W2C (P-31m): calculated and measured properties

Lattice constant c. Measurements give 4.724 Å (ε-Fe2N type, powder, neutron diffraction), 4.723 Å (ε-Fe2N type, powder, sintered at 1920 K, composition about WC0.43-0.45, neutron diffraction) and 4.721 Å (ε-Fe2N type, powder, quenched from 2370-2670 K, neutron diffraction). Calculations give 4.769 Å with PBE, 4.737 Å with PBEsol and 4.748 Å with r²SCAN.